First-principles data

1. ordered Mg$_{0.5}$Cd$_{0.5}$Te (P3m1), neutral Cd vacancy, relative to the pure elements, supercell of 36 atoms: LAK (remark: doubtful: it includes the strain energy of another functional's geometry) formation enthalpy 3.0 eV
2. LiBSiO$_4$ (I-4), neutral O self-interstitial, relative to the pure elements, supercell of 35 atoms: PW91 (remark: doubtful: it includes the strain energy of another functional's geometry) formation enthalpy 2.1 eV
3. AlAgLi$_2$ (F-43m), neutral antisite Al on the Li sublattice (next to 4 Al and 4 Li), relative to the pure elements, supercell of 32 atoms: LDA (remark: doubtful: it includes the strain energy of another functional's geometry) formation enthalpy 0.1 eV
4. ordered BiSbSe$_{1.5}$Te$_{1.5}$ (Cm), neutral antisite Sb on the Bi sublattice (next to 3 Se and 3 Te), relative to the pure elements, supercell of 30 atoms: PET-MAD-S 1.6+D3(BJ) (machine-learned potential) formation enthalpy 0.3 eV